First-principles data

compound  case  method  remark  optical (-1 → -2) transition level above the o-HfO2 VBM [eV]  E(q = -2, geometry of q = -1) − E(q = -2, relaxed geometry) [eV]  mass-weighted distortion ΔQ (-1/-2) [amu^½ Å]
interstitial O near the interface of orthorhombic HfO2(100) on amorphous SiO2  0.5 Å into the amorphous SiO2 from interface 1, bonded to 1 Hf + 1 O at charge +1, bonded to 1 Hf + 1 Si at charge -2  HSE06  one site in one model; a metastable level; this method missed its lab check; includes rebonding  3.93  2.39  6.1